Computed values

ilmenite-type MgGeO3, Fe substitutional on Mg | r2SCAN with HSE06 band edges | emission FWHM at room temperature for hole capture in charge state 0 0.65 eV
Y2ZnO4 in C2/m, interstitial Zn | r2SCAN with HSE06 band edges (remark: further charges may be stable) | emission FWHM at room temperature for hole capture in charge state 0 0.66 eV
LaHPo in P-6m2, hexagonal, Ti substitutional on La | r2SCAN with HSE06 band edges | emission FWHM at room temperature for hole capture in charge state 0 0.47 eV
4H-SiC in P6_3mc, hexagonal, La substitutional on Si, site 2a at 0 0 0 | DD-RSH-CAM | photoluminescence linewidth at room temperature for recombination of a conduction-band electron with the defect in charge state 0 0.45 eV